First-principles data

| Crystal | System | Theory | Remark | Result |
|---|---|---|---|---|
| parallel-plate capacitor of wurtzite-type Al₀.₆₇Sc₀.₃₃N(0001) with both Pt(111) plates grounded | 8 cation planes thick, ordered alloy with zigzag chains of the rarer cation, fcc Pt strained to fit the film, abrupt single-domain model, with Sc in place of all the outermost cations at its top interface, polarized toward the top interface | spin-polarized r2SCAN+rVV10 on geometries relaxed without spin | the same calculation in HSE06 missed its lab check | electron Schottky barrier height with polarization pointing away from the interface 1.96 eV; electron Schottky barrier height with polarization pointing toward the interface 3.07 eV; hole Schottky barrier height with polarization pointing away from the interface 1.45 eV; hole injection barrier at the electrode to which the polarization points 0.34 eV |
| a shorted capacitor of polar (Pca21) Hf0.5Zr0.5O2 (001) between RuAl(110) electrodes | 8 cation planes thick, ordered alloy, CsCl-type RuAl strained to fit the film, abrupt single-domain model, polarization counted from cubic fluorite, with 1 O added for each outermost cation at its top interface, polarized away from the top interface | r2SCAN+rVV10 | the same calculation in HSE06 missed its lab check; an electrode reconstructed | electron Schottky barrier height with polarization pointing away from the interface 1.69 eV; electron Schottky barrier height with polarization pointing toward the interface 1.75 eV; hole Schottky barrier height with polarization pointing away from the interface 2.93 eV; hole injection barrier at the electrode to which the polarization points 2.87 eV |
| a shorted capacitor of polar (Pca21) Hf0.5Zr0.5O2 (001) between Ti-ended TiN(111) electrodes | 8 cation planes thick, ordered alloy, rock-salt TiN strained to fit the film, abrupt single-domain model, polarization counted from cubic fluorite, with 1/2 H added for each outermost cation at its top interface, polarized toward the top interface | TASK on r2SCAN+rVV10 geometries | the same calculation in HSE06 missed its lab check | electron Schottky barrier height with polarization pointing away from the interface 1.24 eV; electron Schottky barrier height with polarization pointing toward the interface 1.74 eV; hole Schottky barrier height with polarization pointing away from the interface 4.11 eV; hole injection barrier at the electrode to which the polarization points 3.61 eV |
| zero-bias junction of FE ZrO₂(001) (Pca2_1) with Ti-terminated TiN(111) on both sides | 8 cation planes thick, rock-salt TiN strained to fit the film, abrupt single-domain model, polarization counted from cubic fluorite, with 1/2 O removed and 1/2 F added for each outermost cation at its top interface, polarized toward the top interface | TASK on r2SCAN+rVV10 geometries | the same calculation in HSE06 missed its lab check | electron Schottky barrier height with polarization pointing away from the interface 1.05 eV; electron Schottky barrier height with polarization pointing toward the interface 0.81 eV; hole Schottky barrier height with polarization pointing away from the interface 4.10 eV; hole injection barrier at the electrode to which the polarization points 4.34 eV |
| zero-bias junction of FE Hf₀.₅Zr₀.₅O₂(001) (Pca2_1) with Ta-terminated TaN(111) on both sides | cation-ordered alloy, 8 cation planes thick, rocksalt TaN coherently strained to the film, sharp interfaces, no domain walls, P with respect to cubic fluorite, fluorine excess of 1/2 per outermost cation at the upper interface, P toward that interface | LDA on r2SCAN+rVV10 geometries | the same calculation in HSE06 missed its lab check; an electrode reconstructed | electron Schottky barrier height with polarization pointing away from the interface 0.78 eV; electron Schottky barrier height with polarization pointing toward the interface 0.69 eV; hole Schottky barrier height with polarization pointing away from the interface 3.22 eV; hole injection barrier at the electrode to which the polarization points 3.31 eV |
| parallel-plate capacitor of wurtzite-type Al₀.₆₇Sc₀.₃₃N(0001) with both Mo(110) plates grounded | 8 cation planes thick, ordered alloy with zigzag chains of the rarer cation, bcc Mo strained to fit the film, abrupt single-domain model, with 1/3 N removed for each outermost cation at its top interface, polarized away from the top interface | HSE06 band edges on the r2SCAN+rVV10 line-up | this method missed its lab check | electron Schottky barrier height with polarization pointing away from the interface 1.18 eV; electron Schottky barrier height with polarization pointing toward the interface 1.79 eV; hole Schottky barrier height with polarization pointing away from the interface 3.08 eV; hole injection barrier at the electrode to which the polarization points 2.46 eV |
| shorted capacitor of monoclinic (P21/c) HfO2 (001) between RuAl(110) electrodes | 8 cation planes thick, clamped to the polar phase's lattice, twofold axis a along the polar phase's long axis, CsCl-type RuAl strained to fit the film, abrupt single-domain model | PBEsol with a finer k-mesh on r2SCAN+rVV10 geometries | the same calculation in HSE06 missed its lab check | average electron Schottky barrier of the top and bottom interfaces 1.29 eV; hole barrier height averaged over both interfaces 2.77 eV |
| zero-bias junction of FE HfO₂(001) (Pca2_1) with Ti-terminated TiN(111) on both sides | 8 cation planes thick, rock-salt TiN strained to fit the film, abrupt single-domain model, polarization counted from cubic fluorite, with 1 O added for each outermost cation at its top interface, polarized away from the top interface | r2SCAN+rVV10 | the same calculation in HSE06 missed its lab check | electron Schottky barrier height with polarization pointing away from the interface 1.54 eV; electron Schottky barrier height with polarization pointing toward the interface 1.30 eV; hole Schottky barrier height with polarization pointing away from the interface 3.41 eV; hole injection barrier at the electrode to which the polarization points 3.65 eV |